- Sn5Ge4Si3 (P3m1): r²SCAN (remark: without LO-TO splitting) maximum zone-center phonon frequency (no LO-TO splitting) 368 1/cm
- hexagonal Ti3Co2Ir3 intermetallic (P-62m), -3.6% uniaxial strain parallel to [0001]: r²SCAN (remark: without LO-TO splitting) maximum zone-center phonon frequency (no LO-TO splitting) 281 1/cm
- orthorhombic cadmium platinum oxide (Cd2PtO4) (Pbam), in the Ca2PtO4 lattice: HSE06 (remark: without LO-TO splitting) maximum zone-center phonon frequency (no LO-TO splitting) 618 1/cm
- cubic rubidium cadmium iridium hydride (RbCdIrH6) (F-43m): HSE06 (remark: without LO-TO splitting) maximum zone-center phonon frequency (no LO-TO splitting) 2065 1/cm
- tetragonal ScBaSiF (P4/nmm), ε_biax = -0.75% in the (100) plane: PBEsol (remark: without LO-TO splitting) maximum zone-center phonon frequency (no LO-TO splitting) 313 1/cm
- trigonal calcium yttrium gold germanide (CaYAu2Ge2) (P-3m1): HSEsol (remark: without LO-TO splitting) maximum zone-center phonon frequency (no LO-TO splitting) 209 1/cm
- tetragonal Mg3BN3 (P4/mmm), ε_biax = +3% in the (001) plane: vdW-DF-cx (remark: without LO-TO splitting) maximum zone-center phonon frequency (no LO-TO splitting) 1701 1/cm
- tetragonal ruthenium oxide (RuO4) (I-42m), at p = 6 GPa: rVV10 (remark: without LO-TO splitting) maximum zone-center phonon frequency (no LO-TO splitting) 924 1/cm
- tetragonal Ba2GeO4 (I4/mmm), in the Ba2SnO4 lattice: PBEsol (remark: without LO-TO splitting) maximum zone-center phonon frequency (no LO-TO splitting) 517 1/cm
- AuCu4Sn (F-43m): r²SCAN (remark: without LO-TO splitting) maximum zone-center phonon frequency (no LO-TO splitting) 311 1/cm
- rhombohedral calcium lanthanum titanium oxide (CaLa2TiO6) (R-3): PBEsol (remark: without LO-TO splitting) maximum zone-center phonon frequency (no LO-TO splitting) 684 1/cm
- ZrAuAl2 (P4/mmm): PET-OMAD-S (machine-learned potential) (remark: without LO-TO splitting) maximum zone-center phonon frequency (no LO-TO splitting) 322 1/cm
- rhombohedral Sn3NO4F3 (R3): PBEsol (remark: without LO-TO splitting) maximum zone-center phonon frequency (no LO-TO splitting) 1329 1/cm
- tetragonal YIr2Sn intermetallic (I4/mmm): PBEsol (remark: without LO-TO splitting) maximum zone-center phonon frequency (no LO-TO splitting) 228 1/cm
- monoclinic Zn3PbHgS3Te2 (Cm), in the CdHgZn3S3Te2 lattice: PBEsol (remark: without LO-TO splitting) maximum zone-center phonon frequency (no LO-TO splitting) 343 1/cm
- rhombohedral nickel telluride (NiTe) (R-3m), +2% uniaxial strain parallel to [1-100]: LDA (remark: without LO-TO splitting) maximum zone-center phonon frequency (no LO-TO splitting) 253 1/cm